crystal, symmetry, method, net spin moment [μ_B/atom]
mercury(I) fluoride, I4/mmm, DFT (r2SCAN), 0.0
CsFeSe2, C2/c, r2SCAN+rVV10, 0.0